Computed values

| compound | symmetry | case | method | remark | result |
|---|---|---|---|---|---|
| reaction Fe(CO)2(g) + e⁻ → Fe(CO)⁻(g) + CO(g) | - | - | r2SCAN-D4//ωB97X-D3(BJ) | not checked against measurements | thermodynamic threshold energy at 0 K 0.64 eV |
| the reaction Al(N(CH3)2)(acac)* → Al(acac)* + N(CH3)2* on Al/Ni-terminated NiAl(110) | - | acac: acetylacetonate | r2SCAN+rVV10//rev-vdW-DF2 | this method puts whole depositions too far uphill | reaction energy for separately adsorbed reactants and products 1.07 eV |
| the gas-phase dissociative electron attachment e⁻ + Si(OMe)(OEt) → Si(OMe)⁻ + OEt | - | - | r2SCAN-D4//ωB97X-D3(BJ) | not checked against measurements; a structure keeps a stray imaginary mode | thermodynamic threshold energy at 0 K 3.85 eV |
| product complex for RuO4 + Si(OSiH3)3 → RuO3 + Si(O)(OSiH3)3 in the gas phase | - | doublet; second reactant: a molecular model of an E′ centre, which is a threefold Si with an unpaired electron; surface modeled: silica | ωB97X-D3(BJ) | - | S − S(separated reactants) at 298 K and 1 bar -181.6 J/(mol K); net Hirshfeld charge on the first reactant moiety -0.12 e; fragment spin population of reactant 1 0.98 |
| zinc blende GaN with Ti on 18.8% of the cation sites and compensating vacancies on 6.25% of the cation sites | - | stress-free, one quasi-random Ga36Ti9N48 cell | DFT (LDA) | not checked against measurements | relative energy (wurtzite phase = 0) 27.0 meV per formula unit |
| Br⁻ + SiHClI⁺ ion-pair channel of gas-phase SiHClBrI under electron impact | - | - | CCSD(T)//ωB97X-D3(BJ) | not checked against measurements | thermodynamic threshold energy at 0 K 8.11 eV |
| CHCHCHCHCHC* decomposition to CHCHCHC* + C2H2* on an Al-terminated γ-TiAl(110) slab | - | - | harmonic transition-state theory on r2SCAN+rVV10//rev-vdW-DF2 | the same calculation in rev-vdW-DF2 missed its lab check on barriers; the slab's lower magnetic state isn't used | log10(k1/s⁻¹), forward step, T = 200 °C 3.6; log10(k1/s⁻¹), forward step, T = 300 °C 5.4; log10(k1/s⁻¹), forward step, T = 400 °C 6.6; 300 °C reverse rate constant per site at unit coverages, log10(k/s⁻¹) -1.9 |
| ZnCl on Ir(111) | - | - | optB88-vdW//rev-vdW-DF2 | the same calculation in rev-vdW-DF2 missed its lab check | ΔEf (vs. Zn(s), HCl(g), H2(g)) -1.82 eV |
| Cu(111) (clean surface) | - | reaction [C4H9S]* + Hf(NMe2)4 → NMe2* + [C4H9S]Hf(NMe2)3 (Hf(NMe2)4 = tetrakis(dimethylamido)hafnium) at a full inhibitor layer of butanethiol (bound by BuSH → C4H9S* + ½ H2; 6.1 per nm²), 1.48 nm² periodic slab, gas held at 10 Pa | transition-state theory on r2SCAN+rVV10 | not checked against measurements; a surface atom is drawn up, over an unknown barrier; an inhibitor lifts off the surface, over an unknown barrier; from a constrained structure, not a true saddle; includes a rearrangement of the surface; the top may be a constrained point on the way into the layer; with estimated vibrations | Arrhenius parameter Ea for the rate constant from the adsorbed state at 250 °C 3.49 eV; log10(A / s⁻¹) for the reaction from the adsorbed state at 250 °C 9.9; decadic logarithm of the rate coefficient in s⁻¹ for reaction out of the adsorbed state at 250 °C -23.7; log10 of the fraction of impinging molecules that react at 250 °C -39.3 |
| symmetrical tilt grain boundary (10-16)[1-210] in hcp osmium | - | - | DFT (r2SCAN) | not checked against measurements | work of decohesion to relaxed, pristine free surfaces 5.23 J/m²; single-crystal cleavage work parallel to the boundary planes 7.35 J/m² |
| α-quartz SiO2 | - | pair made of aluminum substituting for silicon and copper in an interstitial position, charge -1, spin 1/2, about C2 symmetry, nucleus: Cu with 2 O at 2.07 Å and 1 Si at 2.30 Å, part of the defect and with the most spin | hybrid DFT (HSE06) | transition-metal guests' couplings missed their lab check; this charge is never the stable one; the orbital term is left out, and may be large | b(⁶³Cu) in A∥ = a + 2b 42.1 MHz |
| alpha-Al2O3 | - | phosphorus substituting for aluminum, charge state 0, orientational average | PBEsol (partly with r2SCAN force constants) + T-matrix and Boltzmann transport | the same calculation in r2SCAN missed its lab check | phonon thermal conductivity at 300 K and a defect density of 1 × 10¹⁷ cm⁻³ 36.4 W/m·K; lattice thermal conductivity at 300 K for a defect concentration of 1 × 10¹⁸ cm⁻³ 36.3 W/m·K; κph (T = 300 K, n_def = 1 × 10¹⁹ cm⁻³) 35.3 W/m·K; lattice heat conductivity for 1 × 10²⁰ defects per cubic centimetre at 300 K 28.9 W/m·K; phonon thermal conductivity at 300 K and a defect density of 1 × 10²¹ cm⁻³ 15.9 W/m·K |
| AlN | P63mc | recoiling N atom, wurtzite structure, bonded to 4 Al, 192-atom cell at 0 K, kicked about 3° off [0001], 69° from pointing at a bonded neighbour, on a line that passes 0.2 Å from the Al atom 3.1 Å ahead | r2SCAN molecular dynamics | not checked against measurements | stored defect energy after relaxation (74 eV PKA) 9.61 eV |
| Al3O3N (amorphous) | - | reaction Al-O + H2O → Al-OH + H-O of one molecule with one Al-O bond, one 1.85 Å bond picked for low TS energy and forming Al–O–Al angles of 132° and 139°, with 4 O and 1 N on the attacked Al and 3 Al on the leaving O | transition-state theory on r2SCAN+rVV10 | not checked against measurements; a learned potential made the glass; other bonds change too; may be several orders of magnitude too high; the search is unsure in glasses with a metal; includes the molecule's move from another atom, where it may react more easily; rough, as the saddle's unstable mode wasn't resolved; a higher saddle may lie on the way; no tunnelling or back reaction | log10(k/s⁻¹) at 25 °C, with the molecule already next to the bond 11.1 |
| homogeneous gas-phase silylation step SiCl(CH3)3 + SiH4 → CH3SiCl(CH3)SiH3 + CH4 | - | - | ωB97M-V//ωB97X-D3(BJ) | not checked against measurements | ΔH_rxn at 298 K 17.4 kJ mol⁻¹; reaction free energy ΔG at 100 °C and 1 bar 12.4 kJ mol⁻¹; reaction free energy ΔG at 200 °C and 1 bar 11.4 kJ mol⁻¹; reaction free energy ΔG at 300 °C and 1 bar 10.5 kJ mol⁻¹; reaction free energy ΔG at 400 °C and 1 bar 9.6 kJ mol⁻¹ |
| beta-Ga2O3 | C2/m, #12 | carbon substituting for oxygen, charge +4, on the O site with 3 Ga at 1.84 to 1.94 Å, atom: Ga with 4 O at 1.84 to 2.36 Å and 1 Ga at 2.55 Å, 1.1 Å from the defect | PBEsol ΔSCF on r2SCAN geometries | such values missed their lab check, which had only other elements | Ga 2p BE shift referenced to the same crystallographic site in the pristine host 1.64 eV; Ga 2p binding energy minus its site-averaged value in the defect-free lattice 1.70 eV |
| Rh | Fm-3m, #225 | Sn solute–vacancy exchange jump into a neighboring Rh site, migration path of 2.69 Å, initial-to-final site vector (0, 0.5, 0.5) in crystal coordinates | DFT (r2SCAN) | not checked against measurements | saddle-point energy relative to the initial state 0.81 eV |
| 7 atomic planes of Ta-terminated cubic (rock-salt) TaN(111) sandwiched between two fcc Rh(111) electrodes | - | stacking sequence from the bottom, 4:3:4 surface-cell match, coherency strain at most 0.1%, relative azimuthal rotation of close-packed rows between neighbours 30° then 30°, untwinned leads of identical orientation | DFT (PBEsol) | the same calculation in r2SCAN missed its lab check; an idealized interface | Wad between the TaN and the upper Rh 6.15 J/m² |
| Y3Ag3Ga8 | Immm, #71 | crystal structure from r²SCAN, cell edges a, b, c in order of increasing length | hybrid DFT (HSE06) | - | Fermi velocity averaged over the Fermi surface 6.89 ×10⁵ m/s |
| I2(a) → 2 I(a) step on a NiSi2(111) slab with Si termination | - | - | optB88-vdW//rev-vdW-DF2 | the same calculation in rev-vdW-DF2 missed its lab check; no saddle was found on the path; the top lies below the separated reactants or products | barrier along the proposed path, relative to the adsorbed reactant -0.03 eV; maximum energy along the proposed reaction path, relative to the gas-phase reactant -1.02 eV |
| gaseous Au(N2) | - | name: (dinitrogen)gold | ωB97M-V//ωB97X-D3(BJ) | not checked against measurements; unsure, as CCSD(T) disagrees | vertical electron affinity EA_v 1.86 eV; EA_ad 1.90 eV; vertical electron detachment energy of the anion 1.91 eV |
| GaN (wurtzite), Y content 41.7% of cation sites | - | zero pressure, one Ga28Y20N48 SQS | DFT (r2SCAN) | not checked against measurements | piezoelectrically stiffened longitudinal sound velocity along the c axis 6.23 km s⁻¹ |
| Pt(111) (clean surface) | - | RuO4 adsorbed, cell footprint 1.07 nm² | transition-state theory on r2SCAN+rVV10 | a structure isn't fully relaxed; its electronic state is in doubt | Arrhenius parameter Ea of molecular desorption at 250 °C 2.28 eV; log10 of the desorption prefactor of the molecularly adsorbed species in s⁻¹ at 250 °C 16.4; log10 of the first-order rate constant for molecular desorption in s⁻¹ at 150 °C -10.8; log10 of the first-order rate constant for molecular desorption in s⁻¹ at 250 °C -5.6; log10 of the first-order rate constant for molecular desorption in s⁻¹ at 350 °C -2.1; log10 of the first-order rate constant for molecular desorption in s⁻¹ at 450 °C 0.4 |
| one Ni atom on an unsupported 1H-MoS2 monolayer in which a single Mo is replaced with Re | - | at the transition state for crossing the sheet | r2SCAN+rVV10 | - | out-of-plane distance from the centre plane of the sheet 0.00 Å; Bader charge of Ni 0.25 e; Ni magnetic moment (Hirshfeld) 0.23 Bohr magnetons; total spin magnetic moment 1 Bohr magnetons; shortest Ni–Mo distance d_min 2.22 Å; shortest Ni–Re distance d_min 2.23 Å |